Simulation summary

Compound, System, Functional, Remark, Segregation energy from its most stable site in bulk W (negative if bound) (most stable site) [eV]
C-doped Σ5 (001) twist grain boundary of bcc W, solute coverage 1.0 atoms/nm², RPBE, the same calculation in r2SCAN missed its lab check, -3.42